| Crystal | Symmetry | System | Method | Remark | Result |
|---|---|---|---|---|---|
| thallium tantalum fluoride (TlTaF₆) | R3̄ | zinc-for-thallium substitution, 1/4 substitution | GGA-PBEsol | - | lattice constant a 6.073 Å; lattice parameter c 16.15 Å; mean dopant-site bond length (CN = 6) 2.603 Å; relative change in mean atomic volume -5.809 % |
| Hf-Cu-Zn compound Hf₄CuZn₃ | P4/mmm | neutral hafnium antisite on the zinc site (site 2 of 2), 32-atom supercell | r²SCAN | - | DOS within ~0.4 eV of E_F 0.791 states/eV per atom |
| scandium gallium oxide (Sc₄Ga₂O) | - | (100) film, about 8 Å thick, orientation given in the ordered crystal's axes, with yttrium in place of the outermost scandium | HISS | - | calculated energy band gap 0.00 eV |
| Ti-Ta-Cu compound Ti₂TaCu₆ | P6/mmm | - | HSE | - | calculated energy band gap 0.00 eV |
| trivanadium silicide | C2 | - | GGA-PBEsol | - | DOS within ~0.4 eV of E_F 0.873 states/eV per atom |
| vanadium gold sulfide (V₂AuS₄) | Imm2 | - | GGA-PBEsol | without LO-TO splitting | ω_max(Γ) 513 cm-1 |
| Ca-Pd-Zn compound CaPdZn₁₁ | P1̄ | neutral zinc vacancy (site 6 of 7), 26-atom supercell, referenced to the pure elements | OFR2 | doubtful: it includes the strain energy of another functional's geometry | E_f 0.83 eV |
| dinickel germanide | P6₃/mmc | manganese-for-germanium substitution, Mn doping level: 25% | GGA-PBEsol | - | DOS within ~0.4 eV of E_F 0.688 states/eV per atom; spin polarization ratio near the Fermi energy -0.26 %; total spin moment m_s of the cell 4.4 μB; maximum spin magnetic moment on a single atom 3.185 μB |
| Ni-Zn-Al compound Ni₃ZnAl₂ | P4/mmm | copper-for-aluminum substitution, 1/8 substitution | r²SCAN | - | DOS within ~0.4 eV of E_F 0.508 states/eV per atom |
| Ta-W-Ir compound TaWIr₆ | P4/mmm | neutral iridium vacancy (site 2 of 2), 32-atom supercell | GGA-PBEsol | - | DOS within ~0.4 eV of E_F 0.466 states/eV per atom |
| tungsten ruthenium oxide (WRuO₄) | Cmmm | (100) surface plane, thickness t = 6.8 Å | GGA-PBEsol | - | WF 5.69 eV |
| lithium palladium bromide (Li₂PdBr₆) | P3̄1m | - | PBEsol+DMFT | - | largest long-lived d-shell local moment in the paramagnetic state 0.016 μB; highest instantaneous on-site magnetic moment of the d electrons 1.004 μB |